First-principles data

SiO<sub>2</sub>(101) (α-cristobalite, 4.9 single silanols/nm²), band of the Hf-O stretch of O bonded to Hf and Zn (mixed with the motion of the slab's own bonds; one mode per cell) at the reacting site after the step Zn-O-H* + Hf(NMe2)4 → Zn-O-Hf(NMe2)3* + HNMe2 (earlier: ZnMe2 binds at O-H and loses Me as CH4, then H2O replaces the grafted group's Me with OH, releasing CH4), 1.6 nm² cell by GGA-PBEsol (remark: such values missed their lab check in r2SCAN+rVV10; the product may have lower forms; less sure, as it couples to atoms that were held) => harmonic wavenumber 725 cm-1